Calculated properties

At the DFT-r2SCAN level, a Ga<sub>Hf</sub> center in hafnium metal (P6<sub>3</sub>/mmc) (remark: not checked against measurements) shows a solution energy of Ga relative to bulk Ga of -0.61 eV. At the PBEsol on r²SCAN geometries level, Ca on Ni's site in NiSi (Pnma) (rich limits set by the pure elements or spontaneous vacancies, ignoring other compounds) (remark: not checked against measurements) shows a heat of solution of bulk calcium at the Ni-rich limit of 4.37 eV and a heat of solution of bulk calcium at the Si-rich limit of 3.19 eV. At the RPBE on rescaled r²SCAN geometries level, S bound to the Ti vacancy in TiAlN<sub>2</sub> (I4<sub>1</sub>/amd) (S with 2 N neighbours, one Al atom relocated onto the Ti sublattice, energy includes vacancy creation, S sourced from H<sub>2</sub>S with H<sub>2</sub> evolved, removed Ti to its pure element) (remark: not checked against measurements) shows a solution energy without ZPE correction of 6.91 eV and a solution energy E<sub>sol</sub> with r²SCAN ZPE of 6.86 eV. According to RPBE on r²SCAN geometries, a Bi<sub>Ni</sub> center in trinickel silicide (Pm-3m) (element-rich limits at μ<sub>i</sub> = μ<sub>i</sub>(pure element) or where a vacancy formation energy reaches zero, other compounds neglected) (remark: not checked against measurements) has a heat of solution of bulk bismuth at the Ni-rich limit of 3.89 eV and a heat of solution of bulk bismuth at the Si-rich limit of 3.32 eV. At the DD-PBE0 on r²SCAN geometries level, Sn interstitial in a-HfO<sub>2</sub> (charge state +2, E<sub>F</sub> at midgap, averaged over the lowest-energy site of each cell) (remark: not checked against measurements; a learned potential made the glass; the glass settled further in some cells) shows a solution energy with a gas-phase Sn atom as reference of -2.46 eV. At the DD-PBE0 on r²SCAN geometries level, an extra Ag atom in amorphous ZrSiO4 (charge +2, Fermi level at mid-gap, mean over cells' lowest sites) (remark: not checked against measurements; a learned potential made the glass) shows a solution energy with a gas-phase Ag atom as reference of 0.13 eV. According to optB86b-vdW on r²SCAN geometries, a Fe<sub>N</sub> center in Ti<sub>2</sub>AlN (P6<sub>3</sub>/mmc) (remark: not checked against measurements) has a dissolution energy of Fe with bulk Fe and N<sub>2</sub> as reference states of 7.33 eV. According to DFT-r2SCAN, La on Si's site in Ti3SiC2 (P63/mmc) (remark: not checked against measurements) has a heat of solution of lanthanum (references: bulk La and bulk Si) of 2.81 eV. According to RPBE on rescaled r²SCAN geometries, a P<sub>i</sub> center in titanium(III) nitride (Fm-3m) (minimum-energy configuration, P_N plus kicked-out N, P coordination 6 Ti + 2 N, off-lattice host N, P2(g) as the P reservoir) (remark: not checked against measurements; the small cell strains the interstitial, raising its energy) has a solution energy without ZPE correction of 7.11 eV and a solution energy E<sub>sol</sub> with r²SCAN ZPE of 7.18 eV. At the RPBE on r²SCAN geometries level, Fe on Al's site in OsAl (Pm-3m) (rich limits set by the pure elements or spontaneous vacancies, ignoring other compounds) (remark: not checked against measurements) shows a heat of solution of bulk iron at the Os-rich limit of 0.15 eV and a heat of solution of bulk iron at the Al-rich limit of 0.88 eV. According to DFT-r2SCAN, Ga on C's site in MoC (P-6m2) (remark: not checked against measurements) has a dissolution energy of Ga with bulk Ga and diamond as reference states of 4.93 eV. According to RPBE on r²SCAN geometries, an Al<sub>i</sub> center in zirconium disilicide (Cmcm) (remark: not checked against measurements) has a solution energy of Al relative to bulk Al of 2.47 eV. According to r²SCAN on r²SCAN+rVV10 geometries, one HCl molecule in bond-switch-generated a-SiO<sub>2</sub> of normal density (most stable location in one simulation box, center-to-nearest-atom distance in undisturbed glass: 3.18 Å, shortest contact: H···O 1.93 Å) (remark: not checked against measurements; the glass is a bond-switching model) has an energy of solution from the gas phase (negative if energetically favourable) of -0.20 eV. According to PBEsol on r²SCAN geometries, interstitial Mo in ZrC (Fm-3m) (remark: not checked against measurements) has a solution energy of Mo relative to bulk Mo of 8.69 eV. At the RPBE on r²SCAN geometries level, a Li<sub>Ta</sub> center in Ta<sub>2</sub>AlC (P6<sub>3</sub>/mmc) (remark: not checked against measurements) shows a heat of solution of lithium (references: bulk Li and bulk Ta) of 1.37 eV. According to PBEsol on r²SCAN geometries, Mn interstitial in a-HfO<sub>2</sub> (charge state +1, E<sub>F</sub> at midgap, averaged over the lowest-energy site of each cell) (remark: not checked against measurements; a learned potential made the glass; an electronic state is unsure; the glass settled further in some cells; charge or spin leaves the guest in some cells; this method may prefer other sites) has a solution energy relative to bulk Mn of 0.95 eV and a solution energy with a gas-phase Mn atom as reference of -3.60 eV. According to PBEsol on rescaled r²SCAN geometries, the bound vacancy–helium pair in elemental tantalum (P4<sub>2</sub>/mnm) (the lowest of the inequivalent Ta sites, He next to 2 Ta, including the vacancy's formation, He taken from He gas) (remark: not checked against measurements) has a solution energy without ZPE correction of 4.66 eV and a solution energy E<sub>sol</sub> with r²SCAN ZPE of 4.73 eV. At the r²SCAN on r²SCAN+rVV10 geometries level, one HF molecule in vitreous GeSe<sub>2</sub> (most stable location in one simulation box, center-to-nearest-atom distance in undisturbed glass: 2.66 Å, shortest contact: H···Se 2.13 Å) (remark: not checked against measurements; a learned potential made the glass) shows an energy of solution from the gas phase (negative if energetically favourable) of -0.31 eV. At the DFT-r2SCAN level, a F<sub>i</sub> center in Ta<sub>4</sub>N<sub>5</sub> (I4/m) (lowest-energy site, F coordinated by 6 N and 3 Ta, F from HF with H<sub>2</sub> as by-product) (remark: not checked against measurements) shows a solution energy without ZPE correction of 2.81 eV and a solution energy E<sub>sol</sub> including zero-point energy of 2.77 eV. At the optB86b-vdW on r²SCAN geometries level, La on Ta's site in Ta2N (P-31m) (rich limits set by the pure elements or spontaneous vacancies, ignoring other compounds) (remark: not checked against measurements) shows a heat of solution of bulk lanthanum at the Ta-rich limit of 2.87 eV and a heat of solution of bulk lanthanum at the N-rich limit of 1.32 eV. According to PBEsol on r²SCAN geometries, an extra Y atom in amorphous Ti38B25N37 (relaxed from the largest voids, mean over sites) (remark: not checked against measurements; a learned potential made the glass) has a solution energy relative to bulk Y of -1.48 eV. According to HSE06 on r²SCAN geometries, Mo interstitial in a-Y<sub>2</sub>Si<sub>2</sub>O<sub>7</sub> (charge state +1, E<sub>F</sub> at midgap, averaged over the lowest-energy site of each cell) (remark: not checked against measurements; a learned potential made the glass) has a solution energy with a gas-phase Mo atom as reference of -2.69 eV. According to DFT-r2SCAN, a Ta<sub>Ti</sub> center in titanium disilicide (Cmcm) (remark: not checked against measurements) has a heat of solution of tantalum (references: bulk Ta and bulk Ti) of 0.71 eV. At the HSE06 on r²SCAN geometries level, an added Ir atom in a-SiCN:H (H content 21 at.%) (charge state -1, E<sub>F</sub> at midgap, averaged over the lowest-energy site of each cell) (remark: not checked against measurements; the glass is a bond-switching model; the guest binds to a flaw of the glass in some cells; the glass settled further in some cells) shows a solution energy with a gas-phase Ir atom as reference of -6.14 eV. At the PBEsol on r²SCAN geometries level, Co interstitial in a-TiSi<sub>2</sub>O<sub>6</sub> (charge state +1, E<sub>F</sub> at midgap, averaged over the lowest-energy site of each cell) (remark: not checked against measurements; a learned potential made the glass; charge or spin leaves the guest in some cells; the glass settled further in some cells) shows a solution energy relative to bulk Co of 1.69 eV and a solution energy with a gas-phase Co atom as reference of -4.13 eV. According to PBEsol on rescaled r²SCAN geometries, a N<sub>i</sub> center in nickel disilicide (Fm-3m) (energetically preferred site, N with 2 Si and 1 Ni neighbors, referenced to N<sub>2</sub> gas) (remark: not checked against measurements) has a solution energy without ZPE correction of 1.41 eV and a solution energy E<sub>sol</sub> with r²SCAN ZPE of 1.44 eV. At the DFT-r2SCAN level, S bound to the Al vacancy in platinum dialuminide (Fm-3m) (4 Pt and 6 Al around S, counting Al vacancy formation relative to pure Al, S supplied by H<sub>2</sub>S with loss of H<sub>2</sub>) (remark: not checked against measurements) shows a solution energy without ZPE correction of 1.76 eV and a solution energy E<sub>sol</sub> including zero-point energy of 1.66 eV. According to PBE0-D3(BJ) on r²SCAN+rVV10 geometries, one triplet O2 molecule in vitreous As<sub>2</sub>Se<sub>3</sub> (most stable location in one simulation box, center-to-nearest-atom distance in undisturbed glass: 2.81 Å, shortest contact: O···Se 3.37 Å) (remark: not checked against measurements; a learned potential made the glass; the search can miss sites where the gas takes an electron or reacts) has an energy of solution from the gas phase (negative if energetically favourable) of -0.16 eV. According to DD-PBE0 on r²SCAN geometries, Ge interstitial in a-Si<sub>2</sub>N<sub>2</sub>O (charge state +1, E<sub>F</sub> at midgap, averaged over the lowest-energy site of each cell) (remark: not checked against measurements; a learned potential made the glass; the guest binds to a flaw of the glass in some cells) has a solution energy with a gas-phase Ge atom as reference of -1.18 eV. According to r²SCAN+rVV10 on r²SCAN geometries, an interstitial W atom in phosphosilicate glass with P/Si ratio 1/8 (charge state +1, E<sub>F</sub> at midgap, averaged over the lowest-energy site of each cell) (remark: not checked against measurements; the glass is a bond-switching model) has a solution energy relative to bulk W of 3.70 eV and a solution energy with a gas-phase W atom as reference of -4.65 eV. At the DFT-r2SCAN level, Pt interstitial in a-Al<sub>2</sub>O<sub>3</sub> (charge state +1, E<sub>F</sub> at midgap, averaged over the lowest-energy site of each cell) (remark: not checked against measurements; a learned potential made the glass) shows a solution energy relative to bulk Pt of 3.47 eV and a solution energy with a gas-phase Pt atom as reference of -2.19 eV. According to DFT-r2SCAN, a Cr<sub>i</sub> center in titanium monosilicide (Pnma) (remark: not checked against measurements) has a solution energy of Cr relative to bulk Cr of 4.30 eV.